P substituting for N (site 1 of 3) in a sheet of CuB2C8N8 (1 in 8) was studied in PBEsol (remark: doubtful), where its electron affinity equals 5.8 eV.
Within PBEsol, a (100)-oriented surface of Na2CdGeO4 (I-4) (10.3-Å-thick slab) is found to have an electron affinity of 4.3 eV.
The (110) surface of NaCdAs (F-43m) (18.4 Å film) was studied in SCAN+rVV10, where its electron affinity equals 3.5 eV.
Within r2SCAN+D3(BJ)-ATM+SOC, a (010)-oriented surface of FrCuAs (C2/m) (6.2-Å-thick slab) is found to have an electron affinity of 2.9 eV.
Within r2SCAN+D4, a (010)-oriented surface of AgCdAlTe3 (Cm) (8.9-Å-thick slab) is found to have an electron affinity of 3.6 eV.
A (100)-oriented surface of Na3Tl2Br5 (C2/m) (6.3-Å-thick slab) was studied in HSE03+SOC, where its electron affinity equals 3.1 eV.
A (110)-oriented surface of RbCdGeAs2 (P-1) (12.5-Å-thick slab) was studied in PBEsol, where its electron affinity equals 2.9 eV.
Within r2SCAN, a (100)-oriented surface of Cs2AgAuCl2Br4 (I4/mmm) (3.8-Å-thick slab) is found to have an electron affinity of 5.0 eV.
A 2D sheet of zinc telluride (R-3m) (1-layer slab) was studied in rVV10, where its electron affinity equals 4.5 eV. In the lab, ZnTe (F-43m) shows an electron affinity of 3.5 eV (approximate value).
Within HSE06, a (11-20)-oriented surface of ULa2O6 (P-3m1) (5.9-Å-thick slab) is found to have an electron affinity of 2.7 eV.
Within r2SCAN+D3(BJ), a (010)-oriented surface of YNbN2O (Pmc21) (12.3-Å-thick slab) is found to have an electron affinity of 3.1 eV.
The (001) surface of SrTeO4 (Pbcn) (7.6 Å film) was studied in HSE06, where its electron affinity equals 3.6 eV.
A neutral Sb-on-S antisite defect (SbS) (2-fold site) in a sheet of antimony trisulfide (calculated in a cell of 30 atoms) was studied in PBEsol (remark: doubtful), where its electron affinity equals 4.8 eV.
A (11-20)-oriented surface of MgCdZn2Te4 (P3m1) (4.4-Å-thick slab) was studied in HSE06, where its electron affinity equals 2.8 eV.
A (100)-oriented surface of MgHgTe2 (Pmn21) (11.5-Å-thick slab) was studied in PBEsol, where its electron affinity equals 4.0 eV.
A sheet of CaPb2Br6 was studied in r2SCAN, where its electron affinity equals 3.7 eV.